compound  system  functional  remark  electronic energy of the product complex relative to the isolated reactants [kJ/mol]
aqueous Si-N scission with F⁻ as the etching species (Si(NH2)3-N(CH3)2 cluster for SiCN)  3 further explicit waters, etchant at 1 mol/L, associative path  ωB97M-V/SMD//B3LYP-D4  this method missed its lab check  -85.5
reaction in which H2SO4 cleaves the B–O bond of the borosilicate glass model fragment B(OH)2-OSi(OH)3 in an aqueous medium  3 further explicit waters, etchant at 1 mol/L, its parts already together, associative path  ωB97M-V/SMD//B3LYP-D4  this method missed its lab check  -32.9
the aqueous cleavage of the Si-O bond of Si(OH)2F-OSiH3 (a cluster model of SiO2) by water (helped by H2PO4⁻)  3 further explicit waters, etchant at 1 mol/L, associative path  ωB97M-V/SMD//B3LYP-D4  this method missed its lab check  -43.8
Si-N cleavage reaction in silicon nitride wet etching by aqueous H2PO4⁻ (model cluster Si(NH2)3-N(SiH3)2)  3 further explicit waters, etchant at 1 mol/L, associative path  ωB97M-V/SMD//B3LYP-D4  this method missed its lab check  -133.8
the aqueous cleavage of the Si-O bond of Si(OH)2-O in the ring Si(OH)2O(SiH2O)4 (a cluster model of SiO2) by acid hydrolysis with H3O⁺  3 further explicit waters, etchant at 1 mol/L, associative path  ωB97M-V/SMD//B3LYP-D4  this method missed its lab check; probably too high, as the hydronium must stay beside the bond  -24.9
the aqueous cleavage of the Si-Ge bond of Si(OSiH3)3-GeH3 (a cluster model of SiGe under its native oxide) by HF2⁻  3 further explicit waters, etchant at 1 mol/L, associative path  ωB97M-V/SMD//B3LYP-D4  this method missed its lab check  -170.8
the aqueous cleavage of the B-O bond of B(OH)2-OSi(OH)3 (a cluster model of borosilicate glass) by NH2OH (by its O)  3 further explicit waters, etchant at 1 mol/L, associative path  ωB97M-V/SMD//B3LYP-D4  this method missed its lab check  -62.0
Si–Ge bond-breaking step for Si(OSiH3)2(GeH3)-GeH3 + OH⁻ in aqueous solution (cluster model of the SiGe underlying the native oxide)  3 further explicit waters, etchant at 1 mol/L, associative path  ωB97M-V/SMD//B3LYP-D4  this method missed its lab check  -177.2
aqueous cleavage of the Si-O bond of Si(CH=CH2)(OH)2-OSiH3 (a cluster model of a low-k film or a silane's monolayer) by HF with H3O⁺  3 further explicit waters, etchant at 1 mol/L, its parts already together, associative path  ωB97M-V/SMD//B3LYP-D4  this method missed its lab check  -64.8
aqueous cleavage of the Ge-N bond of Ge(OH)3-NHGeH3 (a cluster model of germanium oxynitride) by HF2⁻  3 further explicit waters, etchant at 1 mol/L, associative path  ωB97M-V/SMD//B3LYP-D4  this method missed its lab check  -107.3
reaction of the silicon oxynitride model cluster Si(NH2)3-OSiH3 with aqueous HF2⁻ to break the Si–O bond  3 further explicit waters, etchant at 1 mol/L, associative path  ωB97M-V/SMD//B3LYP-D4  this method missed its lab check  -90.9
Si-O hydrolysis aided by H2PO4⁻ (aqueous, SiO2 modeled as the cluster Si(OSiH3)(OH)2-OSiH3)  3 further explicit waters, etchant at 1 mol/L, associative path  ωB97M-V/SMD//B3LYP-D4  this method missed its lab check  -38.5
the aqueous cleavage of the Si-O bond of Si(OH)3-OSi(OH)3 (a cluster model of SiO2) by water (helped by acetic acid)  3 further explicit waters, etchant at 1 mol/L, associative path  ωB97M-V/SMD//B3LYP-D4  this method missed its lab check  -47.0
aqueous cleavage of the Si-O bond of Si(OH)3-OAl(OH)3⁻ (a cluster model of a silicate of Al) by HF  3 further explicit waters, etchant at 1 mol/L, associative path  ωB97M-V/SMD//B3LYP-D4  this method missed its lab check; includes the metal's uptake of water; the metal may hold too few waters; forms with a further bridge, which can be much lower, were left out  -63.5
aqueous cleavage of the Si-N bond of Si(NH2)2-NH in the ring Si(NH2)2NH(SiH2NH) (a cluster model of silicon nitride) by water  3 further explicit waters, in pure water, associative path  ωB97M-V/SMD//B3LYP-D4  this method missed its lab check  -173.6
aqueous-phase Si–N bond cleavage by H2O in the silicon nitride model cluster Si(NHSiH3)2(NH2)-NHSiH3  3 further explicit waters, in pure water, associative path  ωB97M-V/SMD//B3LYP-D4  this method missed its lab check  -93.9